First-principles data

compound, symmetry, system, functional, theoretical E_gap [eV]
WTaCo3Ir, R3m, -, LDA, 0.00
Nb5Mn4Ru, P4/mmm, +3% biaxial strain in the (001) plane, LDA, 0.00